Computed values

When a Sc dopant on a Pb site in galena (lead sulfide) (space group Fm-3m, #225) is calculated with DFT-HSE06, the nearest-neighbour Sc–S distance, charge state +1 is 2.62 angstrom and the off-centre displacement of the Sc atom at charge +1 is 0.00 angstrom.
We ran r2SCAN molecular dynamics on the recoil ejection of AlH from the surface of surface obtained by adding 3.6 H atoms per nm² to bare Al(111) (T = 0 K, supercell area 0.83 nm², one trajectory following a 3.645 eV outward normal recoil of the whole AlH species, with its Al atom 1.61 Å deeper than the topmost atom and 6 Al–Al bonds to the surface) and found that its magnetic moment summed over the atomic spheres of the AlH at 10.19 fs is 0.00 Bohr magnetons, its magnetic moment summed over the atomic spheres of the AlH at 21.2 fs is 0.00 Bohr magnetons, its magnetic moment summed over the atomic spheres of the AlH at 33.24 fs is 0.00 Bohr magnetons, its magnetic moment summed over the atomic spheres of the AlH at 46.35 fs is 0.00 Bohr magnetons, its magnetic moment summed over the atomic spheres of the AlH at 61.75 fs is 0.00 Bohr magnetons and its magnetic moment summed over the atomic spheres of the AlH at 85.95 fs is 0.00 Bohr magnetons.
When the band of the Si-N stretch of NH bonded to two Si (mixed with the Si-N stretch of NH2 bonded to Si; one mode per cell) at the reacting site before the step N-H* + Hf(NMe2)4 → N-Hf(NMe2)3* + HNMe2 on amorphous Si3N4 with 4.3 NH2 and 4.3 NH per nm² (1.2 nm² cell) is calculated with rev-vdW-DF2 (remark: not checked against measurements; one small patch, and a learned potential made the glass), the IR band intensity per simulation cell (electric field along the surface normal) is 1.7 km/mol.
We ran PBEsol on HSE06 geometries on an Al dopant on an Y site adjacent to an Al dopant on an Y site in cubic yttrium oxide (charge +1, spin 1/2, on the Y site with 6 O at a mean 2.28 Å and the Y site with 6 O at a mean 2.28 Å, about C1 symmetry, nucleus: O with 1 Al at 1.82 Å and 2 Y at 2.33 to 2.35 Å, 2.84 Å from the atom with the most spin) (remark: a lower, rearranged state exists) and found that its ¹⁷O isotropic hyperfine coupling constant is -10.3 MHz, its ¹⁷O anisotropic hfi parameter (A∥ − a)/2 is -23.8 MHz, its e²qQ/h for ¹⁷O is -1.73 MHz and its atomic spin population (Voronoi partitioning) is 0.158 electrons.
When gaseous BBr3(py) (name: tribromo(pyridine)boron) is calculated with binary-encounter-Bethe (BEB) theory on G0W0 levels//ωB97X-D3(BJ) (remark: not checked against measurements), the Maxwellian electron-impact ionization rate coefficient at Te = 2 eV is 1.1e-15 m³/s, the Maxwellian electron-impact ionization rate coefficient at Te = 3 eV is 8.4e-15 m³/s, the Maxwellian electron-impact ionization rate coefficient at Te = 5 eV is 4.8e-14 m³/s and the Maxwellian electron-impact ionization rate coefficient at Te = 10 eV is 2.2e-13 m³/s.
When the reaction ZrCp2Cl2* + Si* → ZrCp2Cl* + SiCl* on Si-terminated ZrSi2(021) (axes c < a < b) is calculated with harmonic transition-state theory on rev-vdW-DF2 (remark: this method missed its lab check on barriers; the barrier may be far too high, as the path may not begin at the reactant's lowest pose), the log10 of the forward rate constant in s⁻¹ at 200 °C, per site at unit coverages is 4.3, the log10 of the forward rate constant in s⁻¹ at 300 °C, per site at unit coverages is 5.7, the log10 of the forward rate constant in s⁻¹ at 400 °C, per site at unit coverages is 6.7 and the log10 kb (s⁻¹ per site, unit coverages) at 300 °C is 5.7.
We ran DFT-r2SCAN on Si on Ga's site next to a vacancy of Ga in wurtzite GaN (space group P63mc) (charge 0, C1 symmetry, local vibrational mode: the 2nd highest of 7, mostly of atoms other than the defect's Si) (remark: the ground state's spin is unsure; may lie within the host's longitudinal optical band) and found that its fractional contribution to the mode's kinetic energy from the largest contributor of 3 nitrogen atoms 1.80 Å from the defect's silicon is 0.38, its kinetic energy distribution (KED) fraction for the 2nd most contributing of 3 N atoms located 1.80 Å from the defect Si is 0.15, its proportion of the vibrational mode's kinetic energy carried by an N neighbour 1.80 Å away from the Si of the defect (3rd greatest share of 3 such neighbours) is 0.11, its fraction of the mode's kinetic energy on a nearby N atom is 0.08 and its fraction of the mode's kinetic energy localized on the defect's Si atom is 0.08.
We ran HISS on a Si3≡C• dangling bond near the SiO2/4H-SiC polar-face interfaces, model 3 (at a depth of 0.9 Å in 4H-SiC, measured from interface 2 between its C face (000-1) and SiO2) (remark: one site in one model; one charge is only metastable; the same calculation in HSE06 failed its lab check) and found that its Et − Ev (+1/0), 4H-SiC is -0.11 eV.
When the metal atom (of those within 4 Å) whose 1s level changes most at an O vacancy (charge +2) in amorphous In-Zn oxide (In:Zn = 5:1) is calculated with DFT-r2SCAN (remark: such values missed their lab check, which had only other elements; a learned potential made the glass; some sites aren't minima in HSE06; some sites include a lasting rearrangement of the glass), the ¹¹⁵In NMR quadrupolar coupling magnitude abs(C_Q), averaged over 28 In sites is 257 MHz, the smallest absolute ¹¹⁵In quadrupole coupling constant C_Q among 28 sites where the atom is In is 91 MHz, the magnitude of the ¹¹⁵In NQCC C_Q, highest of 28 In-occupied sites is 498 MHz, the standard deviation (1σ) of the magnitude of the ¹¹⁵In quadrupolar coupling constant C_Q over 28 In sites is 91 MHz, the site-averaged magnitude of C_Q for ¹¹⁵In coordinated to 4 O (6 sites) is 341 MHz and the site-averaged magnitude of C_Q for ¹¹⁵In coordinated to 5 O (18 sites) is 237 MHz.
When an In atom (bonded to 5 O at 2.08 to 2.27 Å) in amorphous multicomponent oxide with In, Ga and Zn cations in a mole ratio of 1:4:1 (melt-quench model no. 5, without defects) is calculated with LAK on r2SCAN geometries (remark: such values missed their lab check, which had only other elements; a learned potential made the glass; the sign means little, as η is near 1), the indium-115 quadrupolar coupling C_Q is -158 MHz.
We ran r2SCAN+rVV10 on Pca2₁ ZrO2 with Sc on 6.25% and Mo on 3.12% of the cation sites (0 GPa, one Zr29Sc2MoO64 quasirandom supercell, spatially uniform +P to −P switching, cross-plane oxygen motion through Pbcm) and found that its mean distance moved by the anions relative to the cations is 0.703 angstrom and its anion effective charge Z_eff averaged over its displacement is -2.02 e.
When a surface W atom (bonded to H and 10 W; level with the adsorbate-free surface's top heavy atom; one of 3 alike) beside reacted SiH2(NEt2)2 (split into C8H21N2Si (on W) and H (on W)) on clean (110) surface of tungsten (θ = 0.67 nm⁻²) is calculated with r2SCAN on r2SCAN+rVV10 geometries (remark: other products may be lower), the ground-state partial charge on W from Bader analysis is 0.07 e, the final-state Bader charge of W, including the core-hole charge is -0.51 e and the range (max − min) of W 4f7/2 shifts over like atoms in the initial-state approximation is 0.14 eV.
We ran r2SCAN+rVV10 on a C atom (bonded to 4 C) of intact adsorbed tBuCOOH on bare Co(0001) (coverage 1.19 per nm²) and found that its d_min(C–C) is 1.50 angstrom, its longest C-C bond distance is 1.54 angstrom and its Δz above the uppermost heavy atom of the adsorbate-free surface is 4.0 angstrom.
We ran binary-encounter-Bethe (BEB) theory on G0W0 levels//ωB97X-D3(BJ) on gaseous ZrCl4(OH2) (name: aquatetrachlorozirconium) (remark: not checked against measurements) and found that its electron-impact total ionization cross section (TICS) at 12 eV is 0.136 Å², its electron-impact total ionization cross section (TICS) at 15 eV is 2.90 Å², its electron-impact total ionization cross section (TICS) at 20 eV is 7.88 Å², its electron-impact total ionization cross section (TICS) at 30 eV is 14.3 Å², its electron-impact total ionization cross section (TICS) at 50 eV is 19.4 Å² and its electron-impact total ionization cross section (TICS) at 70 eV is 20.3 Å².
We ran ωB97M-V/SMD//B3LYP-D4 on the aqueous reaction Si(NH2)F2-N(SiH3)2 + H2PO4⁻ (Si–N scission, SiN_x cluster model) (microsolvated by 3 extra waters, 1 mol/L etchant, associative route) (remark: this method missed its lab check; rough, as its top isn't a saddle; ωB97M-V's Si-N barriers are far below those from measured etch rates) and found that its free energy of activation ΔG_act (25 °C, max. rise from reactants or any prior minimum) is 30.0 kJ/mol, its log10 of the per-bond transition state theory rate in s⁻¹ at 25 °C in 1 M etchant is 7.5 and its common logarithm of the per-bond second-order rate constant k2 in L mol⁻¹ s⁻¹ (Eyring theory, 25 °C, infinite dilution) is 7.5.
We ran harmonic transition-state theory on rev-vdW-DF2 on the reaction Ru(tmm)(CO)3* → Ru(tmm)(CO)2* + CO* on Ru(10-15) precovered with 8.9 O per nm² (1.69 nm² cell, tmm: trimethylenemethane) (remark: this method missed its lab check on clean surfaces' barriers; the layer rearranges into a higher form than its reference, and a lower one may exist; an adsorbed state may be short-lived; the layer has a lower arrangement that the search missed; the barrier may be far too high, as the path may not begin at the reactant's lowest pose; the search may have missed a lower arrangement of the layer; may be too fast, as any rise to the separated fragments isn't counted) and found that its log₁₀ of the forward rate constant kf (s⁻¹) at 200 °C is 7.7, its log₁₀ of the forward rate constant kf (s⁻¹) at 300 °C is 8.6 and its log₁₀ of the forward rate constant kf (s⁻¹) at 400 °C is 9.3.
When SiH2Cl2/Si-terminated TaSi2(10-12) with an Br precoverage of 7.9 nm⁻² (supercell area of 1.53 nm²) is calculated with optB88-vdW//rev-vdW-DF2 (remark: the same calculation in rev-vdW-DF2 missed its lab check on clean surfaces; the surface itself rearranges; an adsorbed state may be short-lived; it may split as it lands; the layer has a lower arrangement that the search missed; may include a further rebuilding of the surface), the Ead (negative = bound) is -0.43 eV.
When an ordered monolayer of the carboxylic acid C7H5F9O2 (R-COOH → RCOO* + ½ H2, R = 1H,1H,2H,2H-perfluorohexyl) on (111) face of bare nickel (2.4 molecules per square nanometre, with 1 in the computational cell) is calculated with rev-vdW-DF2, the tail gauche bond count is 0 per cell, the mean molecule–substrate bond count is 2 per molecule and the mean O_ads–Ni_surf bond length is 1.94 angstrom.
We ran PBEsol on rescaled r2SCAN geometries on a suspended (10-11)-oriented film, 2.95 nm in thickness, of rhenium (space group P63/mmc, #194) (28 atomic layers thick, outermost Re layer on each side 0.35 Å from the subsurface layer before relaxation) and found that its N(EF) is 0.800 states/(eV atom).
We ran LAK on r2SCAN geometries on an O atom (neighbours Ga at 1.83 Å (which has 4 O), Zn at 1.88 Å (4 O), In at 2.26 Å (5 O); 3.76 Å from the defect) at an O vacancy holding two H (charge 0; as two H on metals; the missing O was bonded to 1 In and 3 Zn; nearest metals Zn at 1.8 Å, In at 1.9 Å, Zn at 2.0 Å, Zn at 3.2 Å and Zn at 3.2 Å) in a-InGaZnO4 at a low density of 4.75 g/cm³ (remark: such values missed their lab check; a learned potential made the glass; includes a lasting rearrangement of the glass) and found that its ¹⁷O NMR quadrupolar coupling parameter C_Q is 4.20 MHz and its EFG tensor asymmetry is 0.52.
We ran r2SCAN ΔSCF on an In atom (with a share of the trapped electrons; neighbours O at 2.12, 2.19, 2.21, 2.27 and 2.34 Å; nearest metal In at 2.93 Å; 2.08 Å from the defect) at an O vacancy (charge 0; the missing O was bonded to 3 In and 1 Zn; nearest metals In at 2.0 Å, In at 2.1 Å, Zn at 2.5 Å, In at 2.7 Å and Zn at 2.9 Å) in amorphous multicomponent oxide with In, Ga and Zn cations in a mole ratio of 3:1:1 (remark: not checked against measurements; a learned potential made the glass; it may ionize in a larger cell) and found that its In 3d XPS binding energy shift vs. the mean over In atoms in the defect-free film is -0.46 eV.
We ran PBEsol at r2SCAN's lattice on a Si dopant on a Ga site adjacent to a Cu dopant on a Ga site in zincblende gallium arsenide (defect charge -1, Cs point symmetry) and found that its ⟨d(Si–As)⟩ (defect Si, 4 neighbors, 64-site cell, 1 k-point) is 2.406 angstrom.
When an N atom (bonded to N) of intact adsorbed N2O on surface-fluorinated monoclinic HfO2(001) bearing 7.6 bridging fluorine atoms per square nanometer (θ = 0.95 nm⁻²) is calculated with PBEsol ΔSCF on r2SCAN+rVV10 geometries (remark: not checked against measurements; one of several forms of this termination; the surface is metastable, as it has a lower form; less sure, as electrons probably drifted into a level that the hole pulls down), the N 1s core-level shift (CLS) from N bonded to N in the free N2O molecule is -0.53 eV.
When an O atom (bonded to 3 In; 3.73 Å from the defect) at interstitial H (charge +1; as a hydroxyl; nearest metals In at 2.3 Å, In at 2.5 Å, In at 2.8 Å, In at 2.8 Å and In at 2.8 Å) in amorphous In-Ga oxide (In:Ga = 2:1) is calculated with DFT-r2SCAN (remark: not checked against measurements; a learned potential made the glass; without the cell's charged background, about 0.2 eV higher per unit of positive charge; with the core hole its sign may differ), the initial-state O 1s core-level binding energy shift relative to the O average in the defect-free film is -0.47 eV and the initial-state O 1s core-level binding energy shift relative to the same atom in the defect-free structure is -0.05 eV.